First-principles data

Si2As3PO14 (space group #1), -2% biaxial strain in the (001) plane by PBEsol -> mh* (harmonic average over directions) 2.472 m0, strain energy 8.576 meV atom⁻¹, average in-plane stress (tensile positive) -6.324 GPa
HfTa3Nb2N6 (space group #156) by PW91 -> electronic density of states near the Fermi level (within about 0.4 eV) 0.389 states/eV per atom